With SOGGA11, we obtain for MoPt5 (Cmmm, orthorhombic) (in the unit cell of FePt5) a DOS within ~0.2 eV of E_F of 1.062 states/eV per atom. With HISS+SOC, we obtain for Rh2CuSn (P4/mmm, tetragonal) a DOS within ~0.2 eV of E_F of 0.291 states/eV per atom and an avg. Fermi velocity v_F of 5.351 10⁵ m/s. Calculations on HfMnRu2 (P4/mmm, tetragonal) (in the unit cell of NbMnRu2) with AM05 yield a DOS within ~0.2 eV of E_F of 0.529 states/eV per atom, an avg. Fermi velocity v_F of 4.307 10⁵ m/s, a spin polarization near E_F of 52.28 % and a largest local magnetic moment (spin contribution) of 3.102 μB. Calculations on ZnTaN2 (P4/mmm, tetragonal) (in the unit cell of MgTaN2) with r²SCAN yield a DOS within ~0.2 eV of E_F of 0.193 states/eV per atom, an avg. Fermi velocity v_F of 8.478 10⁵ m/s, an isotropically averaged Drude plasma energy of 6.374 eV, a ħω_p,ab of 6.738 eV, an intraband plasma energy for polarisation parallel to the c axis of 5.575 eV and a bulk resistivity × MFP, directional mean of 11.31 10⁻¹⁶ Ω m². With HSE06, we obtain for Co2NiGe2 (R3m, rhombohedral) (pressurized to 12 GPa) a DOS within ~0.2 eV of E_F of 0.314 states/eV per atom. Calculations on MgHf3N4 (Pm-3m, cubic) with WC yield a DOS within ~0.2 eV of E_F of 0.149 states/eV per atom. With GGA-PBEsol, we obtain for Ag9Au (P4/mmm, tetragonal) (remark: doubtful) a DOS within ~0.2 eV of E_F of 0.240 states/eV per atom. With HSE06, we obtain for VNi6Bi (P4/mmm, tetragonal) (-3% biaxial (001) strain at constant perpendicular cell length) a DOS within ~0.2 eV of E_F of 0.482 states/eV per atom, a strain energy E_s of 31.01 meV atom⁻¹ and a mean in-plane stress σ_∥ (positive = tensile) of -14.87 GPa.